DFT results

When Al0.72Pb0.28O1.36 glass is calculated with DFT-r2SCAN (remark: a learned potential made the glass), the static dielectric constant is 11.7. We ran DFT-r2SCAN on Ge0.15Te0.44Se0.05S0.36 glass (remark: a learned potential made the glass) and found that its static dielectric constant is 16.0. When amorphous Al70K14B8Si8 oxide is calculated with DFT-r2SCAN (remark: a learned potential made the glass), the static dielectric constant is 6.63. When silicon lanthanum zirconium oxynitride glass (La/(Si+La+Zr) = 0.35, Zr/(Si+La+Zr) = 0.15, N/(N+O) = 0.08) is calculated with DFT-r2SCAN (remark: a learned potential made the glass), the static dielectric constant is 14.4.